Calculated properties

[r²SCAN+U] NaFe2F6 (space group Cmmm) (remark: the magnetic order is undecided): largest atomic moment = 4.08 μB, magnetisation = 0.10 T, lead of parallel spins over the best other order = -41 meV per magnetic atom
[r²SCAN] Ni3TeO6 (space group Pc, No. 7): net moment = 0.2 μB/atom
[DD-r²SCANH with spin-orbit coupling] AgAuF4 (space group I4/mcm): theoretical band gap = 5.1 eV
[r²SCAN] CaCO3 (space group P212121, No. 19): theoretical least direct gap = 5.76 eV
[r²SCAN+rVV10] Cs2OsCl4F2 (space group I4/mmm, No. 139): density = 4.31 g/cm³, energy above competing phases = 5 meV/atom, cohesive energy = 3.80 eV/atom
[GGA-PBE] samarium platinum antimonide (SmPtSb) (space group F-43m, No. 216): volume = 25 Å³/atom
[r²SCAN] Y4MgSe3S4 (space group Cm, No. 8): net moment = 0.0 μB/atom
[an optimally tuned hybrid (PBE-based)] Li2BeGeO4 (space group Pc, No. 7): tuned share of exact exchange at short range = 33.4 %, spread of the Wannier function that it's tuned on = 0.88 Å²